Calculated properties

rhombohedral Mg2InGa3O8 (R-3m) by GGA-PBEsol (remark: doubtful: it includes the strain energy of another functional's geometry) -> energy of mixing from MgGa2O4 and MgIn2O4 in the Fd-3m structure 22.61 meV/atom